First-principles data

InAlO$_{3}$ in R3c was studied in HSE06 hybrid DFT, where its electron band mass equals 0.31 m_e. YPt$_{2}$Al$_{3}$ in P6/mmm was studied in PET-OMAD-S (machine-learned potential), where its min. optical phonon freq. at Γ (imag. as negative) equals 79.47 cm^-1. Li$_{2}$AgSn in F-43m was studied in DFT (PBEsol), where its E$_{f}$ equals -0.40 eV atom⁻¹. Hf$_{3}$SeS$_{2}$ in Cmcm was studied in DFT (PBEsol), where its K$_{0}$ equals 153 GPa. Within r2SCAN meta-GGA, ZrNbV$_{4}$ in F-43m (+1% uniaxial strain along [111]) is found to have a unit-cell edge length a of 7.226 Å, a density ρ of 6.830 g/cm3, an avg. NN distance r$_{NN}$ of 2.689 Å, a d$_{min}$(V–first shell) of 2.535 Å, a longest center-to-vertex distance in the V coordination polyhedron of 2.572 Å and an average lateral strain of -0.500 %. LaLu2Y3Bi6 in C2/m was studied in MACE-MPA-0 (machine-learned potential), where its speed of sound (shear waves, polycrystal) equals 1.838 km/s and its θ$_{D}$ from the mean sound velocity equals 191.5 K. Within DFT (PBEsol), Cu$_{4}$Zn$_{2}$Sn$_{2}$Se$_{7}$S in P1 is found to have a speed of sound (shear waves, polycrystal) of 2.135 km/s and a θ$_{D}$ from the mean sound velocity of 253.5 K. Within DFT (PBEsol), InAl$_{5}$P$_{6}$ in C222 (remark: doubtful) is found to have an electron band mass of 0.33 m_e.